DFT results

When BaAg2In3 [Cmcm] is calculated with r2SCAN meta-GGA, the average net Bader charge per Ba atom is 1.23 e, the average net Bader charge per Ag atom is -0.42 e and the average net Bader charge per In atom is -0.13 e.
When Br7 Tb6 [C2/m] is calculated with r2SCAN+rVV10, the average net Bader charge per Tb atom is 0.89 e and the average net Bader charge per Br atom is -0.76 e.
When C2 Cr2 Y1 [Fddd] is calculated with r2SCAN meta-GGA, the average net Bader charge per Y atom is 1.69 e, the average net Bader charge per Cr atom is 0.93 e and the average net Bader charge per C atom is -1.77 e.
We ran r2SCAN+U on YCrGeO5 [Pbam] and found that its average net Bader charge per Y atom is 2.29 e, its average net Bader charge per Cr atom is 1.87 e, its average net Bader charge per Ge atom is 2.49 e and its average net Bader charge per O atom is -1.33 e.
We ran r2SCAN+rVV10 on As1 Ba12 Pt5 [C2/m] and found that its average net Bader charge per Ba atom is 0.88 e, its average net Bader charge per Pt atom is -1.74 e and its average net Bader charge per As atom is -1.84 e.
When As4 Hf1 Ni1 Pd3 Ti1 Zr1 [Pm] is calculated with r2SCAN meta-GGA, the average net Bader charge per Hf atom is 1.78 e, the average net Bader charge per Zr atom is 1.62 e, the average net Bader charge per Ti atom is 1.44 e, the average net Bader charge per Ni atom is -0.15 e, the average net Bader charge per Pd atom is -0.45 e and the average net Bader charge per As atom is -0.83 e.
We ran r2SCAN meta-GGA on Ga1 S6 Y3 [Cmc2_1] and found that its average net Bader charge per Y atom is 2.05 e, its average net Bader charge per Ga atom is 1.32 e and its average net Bader charge per S atom is -1.25 e.
We ran r2SCAN+rVV10 on C20H14MnO10 [P-1] and found that its average net Bader charge per Mn atom is 1.61 e, its average net Bader charge per H atom is 0.26 e, its average net Bader charge per C atom is 0.37 e and its average net Bader charge per O atom is -1.25 e.
When RbZnAuSe2 [Cmme] is calculated with r2SCAN+rVV10, the average net Bader charge per Rb atom is 0.83 e, the average net Bader charge per Zn atom is 0.79 e, the average net Bader charge per Au atom is -0.08 e and the average net Bader charge per Se atom is -0.77 e.
When RaU(PO4)2 [C2/c] is calculated with r2SCAN+U, the average net Bader charge per Ra atom is 1.76 e, the average net Bader charge per U atom is 2.77 e, the average net Bader charge per P atom is 3.87 e and the average net Bader charge per O atom is -1.53 e.
We ran r2SCAN meta-GGA on 12L-perovskite Ba4CeIr3O12 and found that its average net Bader charge per Ba atom is 1.62 e, its average net Bader charge per Ce atom is 2.27 e, its average net Bader charge per Ir atom is 1.66 e and its average net Bader charge per O atom is -1.15 e.
We ran r2SCAN meta-GGA on Ge3 La1 Mn1 [Cmmm] and found that its average net Bader charge per La atom is 1.49 e, its average net Bader charge per Mn atom is 0.33 e and its average net Bader charge per Ge atom is -0.61 e.
When Cu5 Pd1 Zn2 [Pbam] is calculated with r2SCAN meta-GGA, the average net Bader charge per Pd atom is -0.52 e, the average net Bader charge per Cu atom is -0.02 e and the average net Bader charge per Zn atom is 0.31 e.
We ran r2SCAN meta-GGA on Al2 Fe3 Nb1 [C2/m] and found that its average net Bader charge per Nb atom is 0.81 e, its average net Bader charge per Fe atom is -1.16 e and its average net Bader charge per Al atom is 1.34 e.
When Sc1 Te2 Y1 [P-3m1] is calculated with r2SCAN+rVV10, the average net Bader charge per Y atom is 1.57 e, the average net Bader charge per Sc atom is 1.47 e and the average net Bader charge per Te atom is -1.52 e.
We ran r2SCAN+U on Br4 F2 Np1 Rb2 [C2/m] and found that its average net Bader charge per Rb atom is 0.88 e, its average net Bader charge per Np atom is 2.43 e, its average net Bader charge per Br atom is -0.69 e and its average net Bader charge per F atom is -0.72 e.
We ran r2SCAN meta-GGA on YZn5 [P6/mmm] and found that its average net Bader charge per Y atom is 1.64 e and its average net Bader charge per Zn atom is -0.33 e.
We ran r2SCAN meta-GGA on Ba3AuIn2 [C2/c] and found that its average net Bader charge per Ba atom is 1.14 e, its average net Bader charge per Au atom is -1.34 e and its average net Bader charge per In atom is -1.04 e.
When Ga3 Ir1 Y3 [C2/m] is calculated with r2SCAN meta-GGA, the average net Bader charge per Y atom is 1.64 e, the average net Bader charge per Ir atom is -1.85 e and the average net Bader charge per Ga atom is -1.02 e.
We ran r2SCAN+rVV10 on Cs6 O1 S6 Si2 [P2_1/c] and found that its average net Bader charge per Cs atom is 0.80 e, its average net Bader charge per Si atom is 2.87 e, its average net Bader charge per O atom is -1.72 e and its average net Bader charge per S atom is -1.47 e.
When Bi2 F11 Hf1 [Ibam] is calculated with r2SCAN meta-GGA, the average net Bader charge per Bi atom is 2.49 e, the average net Bader charge per Hf atom is 2.97 e and the average net Bader charge per F atom is -0.72 e.
We ran r2SCAN meta-GGA on Mn1 Sb2 Zr6 [P-62m] and found that its average net Bader charge per Zr atom is 0.95 e, its average net Bader charge per Mn atom is -1.99 e and its average net Bader charge per Sb atom is -1.86 e.
We ran r2SCAN meta-GGA on Au1 Ca1 In4 [Cmcm] and found that its average net Bader charge per Ca atom is 1.39 e, its average net Bader charge per Au atom is -1.29 e and its average net Bader charge per In atom is -0.02 e.
When F8 Mg1 Rb6 [Fm-3m] is calculated with r2SCAN meta-GGA, the average net Bader charge per Rb atom is 0.89 e, the average net Bader charge per Mg atom is 1.79 e and the average net Bader charge per F atom is -0.89 e.